Computed values

anatase (TiO2), N(O) center, μ_tot(q = +4) = 1 μB, μ_tot(q = +3) = 2 μB, q = +4 in a metastable atomic configuration by HISS (remark: it has rearranged away from the named sites; one charge is never the lowest (negative U); one vibration describes it poorly; such values missed their lab check) => Huang–Rhys factor for lattice relaxation after the charge-state change +3 → +4, evaluated in charge state +4 29, accepting-mode phonon energy ħΩ for charge state +4, along the +4/+3 configuration coordinate 93 meV, accepting-mode phonon energy ħΩ for charge state +3, along the +4/+3 configuration coordinate 38 meV
cubic Y2O3 (#206), Ni(Y) center, on Y bonded to 6 O at 2.28 Å on average, magnetization 2 μB per cell at charge -1 and 1 μB per cell at charge -2, not the lowest-energy form at charge -1 by DFT-r2SCAN (remark: one vibration describes it poorly; from an extrapolated curve; such values missed their lab check) => Huang–Rhys factor for lattice relaxation after the charge-state change -1 → -2, evaluated in charge state -2 74
β-Si3N4, C(Si) center, total magnetization (μB): 0 for q = -2, 1 for q = -3 by DFT-HSE06 (remark: one charge is never the lowest (negative U); one vibration describes it poorly; from an extrapolated curve; such values missed their lab check) => Huang–Rhys factor for lattice relaxation after the charge-state change -2 → -3, evaluated in charge state -3 51
InGaZnO4 (P2/m), N on O's site next to Si on Ga's site, with its cations ordered, on the O site with 2 Ga + 2 Zn neighbours at a mean 2.03 Å, net spin 0 μB at charge +2 and 1 μB at charge +1, in a metastable form at charge +2 by DFT-HSE06 (remark: a lower electronic state was found; one vibration describes it poorly; from an extrapolated curve; such values missed their lab check) => Huang–Rhys factor for lattice relaxation after the charge-state change +2 → +1, evaluated in charge state +1 130
4H-SiC (#186), Al(C) center, at a cubic (k) C lattice site, total spin moment 1 μB in the +4 charge state and 2 μB in the +3 charge state by HISS (remark: it has rearranged away from the named sites; the spin is unsure; one vibration describes it poorly; an unsure charge correction; such values missed their lab check) => Huang–Rhys factor for lattice relaxation after the charge-state change +3 → +4, evaluated in charge state +4 29, accepting-mode phonon energy ħΩ for charge state +4, along the +4/+3 configuration coordinate 34 meV, Huang–Rhys factor for lattice relaxation after the charge-state change +4 → +3, evaluated in charge state +3 31, accepting-mode phonon energy ħΩ for charge state +3, along the +4/+3 configuration coordinate 33 meV, photoluminescence linewidth at 0 K for recombination of a conduction-band electron with the defect in charge state +4 0.26 eV
tetragonal SrTiO3 (#140), Au(Ti) center, total magnetization (μB): 1 for q = -2, 0 for q = -3 by DD-r2SCAN (remark: one charge is never the lowest (negative U); one vibration describes it poorly; depends on the cell's size; may include a distortion of the host itself; such values missed their lab check) => Huang–Rhys factor for lattice relaxation after the charge-state change -3 → -2, evaluated in charge state -2 79, accepting-mode phonon energy ħΩ for charge state -2, along the -2/-3 configuration coordinate 16 meV, Huang–Rhys factor for lattice relaxation after the charge-state change -2 → -3, evaluated in charge state -3 86, accepting-mode phonon energy ħΩ for charge state -3, along the -2/-3 configuration coordinate 18 meV, full width at half maximum of the emission band at 0 K for hole capture at charge -3 0.42 eV
β-Ga2O3 (C2/m), C on O's site next to a vacancy of O, on the O site with 3 Ga neighbours at a mean 1.91 Å and the O site with 4 Ga neighbours at a mean 2.01 Å, net spin 0 μB at charge 0 and 1 μB at charge -1 by HISS (remark: one charge is never the lowest (negative U); one vibration describes it poorly; from an extrapolated curve; such values missed their lab check) => Huang–Rhys factor for lattice relaxation after the charge-state change 0 → -1, evaluated in charge state -1 100
HfO2 (Pca21), Mg on Hf's site, net spin 0 μB at charge 0 and 1 μB at charge -1 by DD-r2SCAN (remark: one charge is never the lowest (negative U); one vibration describes it poorly; from an extrapolated curve; such values missed their lab check) => Huang–Rhys factor for lattice relaxation after the charge-state change -1 → 0, evaluated in charge state 0 40
AlN, O(N) center, total magnetization (μB): 1 for q = 0, 0 for q = -1 by DFT-r2SCAN (remark: one charge is never the lowest (negative U); one vibration describes it poorly; from an extrapolated curve; such values missed their lab check) => Huang–Rhys factor for lattice relaxation after the charge-state change 0 → -1, evaluated in charge state -1 30
wurtzite BeO (#186), B(Be) center, μ_tot(q = -3) = 0 μB, μ_tot(q = -4) = 1 μB, q = -4 in a metastable atomic configuration by HISS (remark: the same atoms are lower as another defect; an unsure charge correction; one vibration describes it poorly; such values missed their lab check) => Huang–Rhys factor for lattice relaxation after the charge-state change -4 → -3, evaluated in charge state -3 31, accepting-mode phonon energy ħΩ for charge state -3, along the -3/-4 configuration coordinate 70 meV, Huang–Rhys factor for lattice relaxation after the charge-state change -3 → -4, evaluated in charge state -4 30, accepting-mode phonon energy ħΩ for charge state -4, along the -3/-4 configuration coordinate 56 meV, full width at half maximum of the emission band at 0 K for hole capture at charge -4 0.78 eV
α-Al2O3 (R-3c), Si on Al's site next to interstitial H, net spin 0 μB at charge +2 and 1 μB at charge +1 by HISS (remark: it has rearranged away from the named sites; one charge is never the lowest (negative U); the pair isn't bound at some charges; one vibration describes it poorly; such values missed their lab check) => Huang–Rhys factor for lattice relaxation after the charge-state change +1 → +2, evaluated in charge state +2 28, accepting-mode phonon energy ħΩ for charge state +2, along the +2/+1 configuration coordinate 179 meV, accepting-mode phonon energy ħΩ for charge state +1, along the +2/+1 configuration coordinate 76 meV
alpha-quartz SiO2, Sn(Si)-V(Si) associate, total magnetization (μB): 0 for q = -2, 1 for q = -3 by DFT-r2SCAN (remark: the same atoms are lower as another defect; a lower electronic state was found; it has rearranged away from the named sites; one charge is never the lowest (negative U); an unsure charge correction; one vibration describes it poorly; such values missed their lab check) => Huang–Rhys factor for lattice relaxation after the charge-state change -3 → -2, evaluated in charge state -2 76, accepting-mode phonon energy ħΩ for charge state -2, along the -2/-3 configuration coordinate 51 meV, accepting-mode phonon energy ħΩ for charge state -3, along the -2/-3 configuration coordinate 70 meV
ZnSe, As(Se) center, total magnetization (μB): 0 for q = +1, 1 for q = 0 by HISS (remark: a lower electronic state was found; one vibration describes it poorly; such values missed their lab check) => Huang–Rhys factor for lattice relaxation after the charge-state change 0 → +1, evaluated in charge state +1 33, accepting-mode phonon energy ħΩ for charge state +1, along the +1/0 configuration coordinate 20 meV, Huang–Rhys factor for lattice relaxation after the charge-state change +1 → 0, evaluated in charge state 0 130, accepting-mode phonon energy ħΩ for charge state 0, along the +1/0 configuration coordinate 19 meV
wurtzite GaN (P63mc), interstitial F next to interstitial H, net spin 0 μB at charge +2 and 1 μB at charge +1 by HISS (remark: the same atoms are lower as another defect; a lower electronic state was found; it has rearranged away from the named sites; one vibration describes it poorly; such values missed their lab check) => Huang–Rhys factor for lattice relaxation after the charge-state change +1 → +2, evaluated in charge state +2 61, accepting-mode phonon energy ħΩ for charge state +2, along the +2/+1 configuration coordinate 51 meV, accepting-mode phonon energy ħΩ for charge state +1, along the +2/+1 configuration coordinate 34 meV
bixbyite In2O3 (Ia-3), Te on O's site, net spin 0 μB at charge +6 and 1 μB at charge +5, in a metastable form at charge +6 by DFT-r2SCAN (remark: it has rearranged away from the named sites; a lower state was found; one charge is never the lowest (negative U); an unsure charge correction; one vibration describes it poorly; from an extrapolated curve; such values missed their lab check) => Huang–Rhys factor for lattice relaxation after the charge-state change +6 → +5, evaluated in charge state +5 56
Si, Al(Si)-O(i) associate, total magnetization (μB): 0 for q = +1, 1 for q = 0 by DFT-r2SCAN (remark: one charge is never the lowest (negative U); one charge would lose its carrier to a band; one vibration describes it poorly; from an extrapolated curve; such values missed their lab check) => Huang–Rhys factor for lattice relaxation after the charge-state change 0 → +1, evaluated in charge state +1 8.2, Huang–Rhys factor for lattice relaxation after the charge-state change +1 → 0, evaluated in charge state 0 42
α-quartz GeO2 (P3121), F on O's site, net spin 0 μB at charge +1 and 1 μB at charge 0 by DFT-r2SCAN (remark: one charge is never the lowest (negative U); one vibration describes it poorly; from an extrapolated curve; such values missed their lab check) => Huang–Rhys factor for lattice relaxation after the charge-state change +1 → 0, evaluated in charge state 0 67
hafnon (HfSiO4), Zn(Hf) center, μ_tot(q = 0) = 0 μB, μ_tot(q = -1) = 1 μB, q = -1 in a metastable atomic configuration by HISS (remark: a lower electronic state was found; one charge is never the lowest (negative U); one vibration describes it poorly; such values missed their lab check) => Huang–Rhys factor for lattice relaxation after the charge-state change -1 → 0, evaluated in charge state 0 36, accepting-mode phonon energy ħΩ for charge state 0, along the 0/-1 configuration coordinate 92 meV, Huang–Rhys factor for lattice relaxation after the charge-state change 0 → -1, evaluated in charge state -1 160, accepting-mode phonon energy ħΩ for charge state -1, along the 0/-1 configuration coordinate 32 meV
rutile SnO2 (P42/mnm), vacancy of Sn, net spin 0 μB at charge 0 and 1 μB at charge -1, in a metastable form at charge 0 by DFT-HSE06 (remark: the same atoms are lower as another defect; one vibration describes it poorly; from an extrapolated curve; such values missed their lab check) => Huang–Rhys factor for lattice relaxation after the charge-state change -1 → 0, evaluated in charge state 0 23, Huang–Rhys factor for lattice relaxation after the charge-state change 0 → -1, evaluated in charge state -1 100
GaAs, S(As)-V(As) associate, total magnetization (μB): 0 for q = +2, 1 for q = +1 by HISS (remark: one charge is never the lowest (negative U); the pair isn't bound at some charges; one vibration describes it poorly; such values missed their lab check) => Huang–Rhys factor for lattice relaxation after the charge-state change +1 → +2, evaluated in charge state +2 59, accepting-mode phonon energy ħΩ for charge state +2, along the +2/+1 configuration coordinate 10 meV, Huang–Rhys factor for lattice relaxation after the charge-state change +2 → +1, evaluated in charge state +1 38, accepting-mode phonon energy ħΩ for charge state +1, along the +2/+1 configuration coordinate 16 meV, photoluminescence linewidth at 0 K for recombination of a conduction-band electron with the defect in charge state +2 0.07 eV, full width at half maximum of the emission band at 0 K for hole capture at charge +1 0.13 eV
alpha-CaF2, V(Ca) center, total magnetization (μB): 1 for q = -1, 0 for q = -2 by DFT-HSE06 (remark: one vibration describes it poorly; such values missed their lab check) => Huang–Rhys factor for lattice relaxation after the charge-state change -2 → -1, evaluated in charge state -1 30, accepting-mode phonon energy ħΩ for charge state -1, along the -1/-2 configuration coordinate 43 meV, Huang–Rhys factor for lattice relaxation after the charge-state change -1 → -2, evaluated in charge state -2 110, accepting-mode phonon energy ħΩ for charge state -2, along the -1/-2 configuration coordinate 32 meV, photoluminescence linewidth at 0 K for recombination of a conduction-band electron with the defect in charge state -1 0.98 eV
monoclinic ZrO2, Ir(Zr) center, total magnetization (μB): 0 for q = -1, 1 for q = -2 by DFT-HSE06 (remark: a lower electronic state was found; one charge is never the lowest (negative U); one vibration describes it poorly; such values missed their lab check) => Huang–Rhys factor for lattice relaxation after the charge-state change -2 → -1, evaluated in charge state -1 110, accepting-mode phonon energy ħΩ for charge state -1, along the -1/-2 configuration coordinate 26 meV, accepting-mode phonon energy ħΩ for charge state -2, along the -1/-2 configuration coordinate 17 meV